Formula & Symmetry & Case & Method & Remark & Result \\
\hline
monoclinic Ca$_2$La$_2$Ir & P2/m & Pt on the Ir site, 1 in every 6 substituted & DFT-r2SCAN & - & ΔE$_{sub}$ -0.6 eV \\
MgCuO2 & Cmme & Li substituting for Cu, 1 in 8 & BEEF-vdW & - & electronic DOS in a window of about ±0.4 eV centered on the Fermi energy 0.250 states/eV per atom \\
monoclinic Cu$_2$ZrS$_3$ & C2/m & (110) surface, 10.9 Å thick film & DFT-HSE06 & - & electron affinity χ 4.3 eV \\
monoclinic In$_2$Al$_2$N$_3$Sb & Pm & neutral In-site vacancy (site 2 of 4), 32-atom cell, chemical potentials of the pure elements & r2SCAN+SOC & doubtful: it includes the strain energy of another functional's geometry & E$_{form}$ 1.1 eV \\
triclinic Ta$_3$Nb$_2$TiC$_6$ & P1 & neutral C self-interstitial, 24-atom simulation cell & DFT-r2SCAN & - & electronic DOS in a window of about ±0.4 eV centered on the Fermi energy 0.302 states/eV per atom \\
cubic NbIrPb & F$\bar{4}$3m & - & PBEsol+DMFT & - & computed E$_g$ 0.7 eV \\
La6Ga2NO & Fm-3m & neutral La vacancy, 30-atom cell & DFT-PBEsol & - & electronic DOS in a window of about ±0.4 eV centered on the Fermi energy 0.659 states/eV per atom \\
monoclinic Pt$_2$AuAg$_8$ & C2/m & (001) surface, 12.2 Å thick film & DFT-r2SCAN & - & surface energy σ 1.4 J m-2 \\
tetragonal TiNbMnRu & P4mm & (110) surface, 19.3 Å thick film & DFT (LDA) & - & WF 4.7 eV \\
hexagonal V$_2$SiN$_2$S$_2$ & P$\bar{6}$m2 & (11$\bar{2}$0) surface, 4.5 Å thick film & DFT-HSE06 & doubtful & WF 6.1 eV \\
tetragonal Nb$_4$VRu & P4/mmm & - & DFT-HSE06 & - & computed E$_g$ 0.0 eV \\
FePtCu2 & I-4m2 & - & DFT-r2SCAN & - & a-axis lattice constant 3.759 Å; unit-cell edge length c 7.241 Å \\
monoclinic SrGeSe$_3$ & C2/m & - & DFT-PBEsol & - & computed E$_g$ 0.9 eV \\
Zr$_2$TaFe & - & slab cut parallel to the (110) plane, ca. 9 Å thick, outermost iron exchanged for ruthenium & DFT-PBEsol & - & computed E$_g$ 0.0 eV \\
orthorhombic aluminium oxide & Pbcn & Cd on the Al site, 1 in every 16 substituted & DFT-PBEsol & - & total spin moment per cell 1 μ_B; largest local magnetic moment (spin contribution) 0.175 μ_B \\
monoclinic ordered In$_{0.25}$Ga$_{0.25}$Al$_{0.5}$N & C2/m, no. 12 & neutral point defect $\mathrm{Ga_{In}}$, 32-atom cell & DFT-r2SCAN & - & average outward breathing displacement of the defect's nearest neighbours -0.085 Å; maximum host-atom displacement 0.091 Å \\